Within r2SCAN+rVV10, melt-quenched amorphous Ge49Se30S21 (remark: a learned potential made the glass) is found to have a density of 4.336 g/cm³, a Young's modulus of 32.6 GPa, a mean coordination of 2.96, a mean bond length of 2.439 Å and a formation energy of -0.146 eV/atom.
Within r²SCAN, melt-quenched amorphous 63SnO2–26.5ZnO–6.1Al2O3–4.4Ga2O3 (mol%) (remark: a learned potential made the glass) is found to have a static dielectric constant of 13.3.